DFT-LDA gives PbS4Se2Sn5 in C2 (remark: doubtful: it includes the strain energy of another functional's geometry) a ΔH_mix relative to PbSn5Se6 (C2/m) and PbSn5S6 (C2/m) of 5.664 meV atom⁻¹.